First-principles data

LDA run on HfNH (space group F-43m, no. 216) (remark: doubtful: it includes the strain energy of another functional's geometry) finished: formation enthalpy = -1.43 eV per atom
PET-OMAD-S (machine-learned potential) run on SrAu2SiSe4(100) surface (space group I222, no. 23), 9.8 Å film finished: surface energy per unit area = 0.53 J/m^2
optPBE-vdW run on CdI2 (cadmium diiodide), point defect Ag_Cd in a sheet, 1 in 16 finished: work function φ = 6.18 eV
MS0 run on indium selenide (InSe2), neutral point defect V_In in a sheet, 24-atom cell, In-rich (remark: doubtful: it includes the strain energy of another functional's geometry) finished: formation enthalpy = 3.85 eV
r²SCAN+D3(BJ) run on intermetallic Sc4RhPd2Ag(10-10) surface (space group R-3m, no. 166), 6.7 Å film finished: electronic DOS in a window of about ±0.2 eV centered on the Fermi energy = 0.750 states/eV per atom
HSE06 run on MgHg2Zn2Te5 (space group R3m), (11-20) surface, 4.5 Å film finished: calculated direct band gap = 2.658 eV
r2SCAN run on Ca2Rh2SiGeN2 (space group P21/m, no. 11) finished: cell volume per atom = 16.1 Å³/atom
PBEsol run on actinium copper fluoride (AcCuF6) (space group R-3m, no. 166), (11-20) surface plane, 10.7 Å film finished: IP = 8.58 eV
HSE06 run on Mo2C (molybdenum hemicarbide) (space group R-3m, no. 166), (11-20) surface plane, 7.4 Å film (remark: doubtful: it includes the strain energy of another functional's geometry) finished: surface energy per unit area = 3.47 J/m^2
MACE-MPA-0 (machine-learned potential) run on In4SbP3 (space group P-43m, no. 215) finished: formation enthalpy = -0.17 eV per atom
r²SCANh run on Cu2ZnSiS2Se2 (space group C2) finished: calculated width of the largest electronic gap close to EF = 1.965 eV, calculated HOMO-LUMO energy gap ΔEHL = 1.965 eV
r2SCAN run on Ba3SrPo4 (space group Pm-3m, no. 221) finished: aggregate shear-wave velocity VS = 1.656 km/s, θD from elastic constants = 153.8 K
vdW-DF2 run on Z-phase NbCrN, point defect Co_Cr, 1 in 8 finished: electronic DOS in a window of about ±0.4 eV centered on the Fermi energy = 0.513 states/eV per atom, spin polarisation near the Fermi level = 3.33 %, total magnetization of the cell = 2.261 μ_B, maximum site-projected spin moment = 1.325 μ_B
HSE06 run on ScRhGe (space group P-62m) finished: calculated band-gap energy = 0.00 eV
LDA run on lanthanum yttrium scandium telluride (La3Y2ScTe6) (space group P-1, no. 2), point defect I_Te (next to 3 La, 1 Sc and 2 Y), 1 in 18 (remark: doubtful: it includes the strain energy of another functional's geometry) finished: substitutional energy = 0.68 eV
r2SCAN run on cubic Ca2Sn (space group Fm-3m), (111) surface, 8.6 Å film finished: average nearest-neighbor distance = 3.246 Å, film thickness (nucleus to nucleus) = 6.367 Å, minimum nearest-neighbour distance = 3.226 Å
r²SCAN+SOC run on intermetallic Mg5AgIn4(110) surface (space group P4/mmm, no. 123), 6.9 Å film finished: surface energy per unit area = 0.70 J/m^2
vdW-DF3-opt2 run on intermetallic CoNi2Al4(100) surface (space group C2/m, no. 12), 13.1 Å film (remark: doubtful: the k-mesh, or the interpolation on it, may be too coarse) finished: work function φ = 4.43 eV
HSE06 run on Ag2GeSSe2 (space group Cmc21, no. 36) finished: length of lattice vector a = 12.46 Å, unit-cell edge length b = 7.251 Å, cell length c = 6.581 Å, density = 5.345 g/cm^3, average nearest-neighbor distance = 2.400 Å, minimum nearest-neighbour distance = 2.296 Å
PBEsol run on titanium molybdenum cobalt silicide (Ti3MoCo2Si3) (space group Amm2, no. 38), (010) surface plane, 21.5 Å film finished: work function φ = 4.16 eV
r2SCAN run on intermetallic Zr5VRu4(101) surface (space group P4/mmm, no. 123), 12.7 Å film finished: electronic DOS in a window of about ±0.2 eV centered on the Fermi energy = 0.428 states/eV per atom, maximum site-projected spin moment = 2.373 μ_B
r²SCAN+SOC run on intermetallic Mg2LaPd(001) surface (space group Cmcm, no. 63), 12.4 Å film finished: work function φ = 3.29 eV
r²SCAN+D3(BJ)-ATM run on Cd5Zn5S8Se2 (space group Cm), Cl substituting for Se (site 2 of 2), 1 in 4 finished: calculated width of the largest electronic gap close to EF = 1.474 eV, calculated HOMO-LUMO energy gap ΔEHL = 0.000 eV
r2SCAN run on PdSbF6 (space group Fm-3m), (001) surface, 8.3 Å film finished: average nearest-neighbor distance = 1.957 Å, film thickness (nucleus to nucleus) = 8.204 Å, minimum nearest-neighbour distance = 1.868 Å
PBEsol+DMFT run on BC8 elemental silicon, point defect Pd_Si, 1 in 64 finished: largest lasting magnetic moment of any d shell in the paramagnetic regime = 0.017 μ_B, maximum short-time (τ = 0) d-shell moment = 0.661 μ_B
LDA run on intermetallic Ti3In, thin film exposing the (001) face, about 10 Å thick ({10-10} on the underlying hexagonal axes), with Ga for the outermost In finished: work function φ = 4.06 eV
HSE06 run on yttrium hafnium nitride (YHf2N3), thin film exposing the (11-20) face, about 10 Å thick (on the ordered crystal's own axes), with Sc for the outermost Y finished: work function φ = 2.71 eV
r2SCAN run on intermetallic HfPd6In (space group P4/mmm, no. 123), neutral point defect V_In, 32-atom cell, from the pure elements finished: formation enthalpy = 3.52 eV
r²SCAN+SOC run on TaVSi2AsP (space group P4mm, no. 99) (remark: doubtful: it includes the strain energy of another functional's geometry) finished: excess enthalpy over a mechanical mixture of P4mm TaVSi2As2 and P4mm TaVSi2P2 = 27.88 meV per atom
HSE06 run on Al2AsSb (space group Pmm2, no. 25), neutral point defect H_i, 48-atom cell, from the pure elements (remark: doubtful: it includes the strain energy of another functional's geometry) finished: formation enthalpy = 1.65 eV
r2SCAN run on gallium aluminum nitride (Ga2Al3N5) (space group I4/mmm, no. 139), point defect Zn_Al (site 1 of 2), 1 in 15 finished: length of lattice vector a = 2.918 Å, cell length c = 20.63 Å, average distance from the dopant site to its 6 nearest neighbors = 2.138 Å, per-atom volume change ΔV/V0 = 0.763 %
PET-OMAD-S (machine-learned potential) run on Sr2Ru2As2N (space group C2/m, no. 12), point defect Ge_As, 1 in 8 finished: substitutional energy = 0.38 eV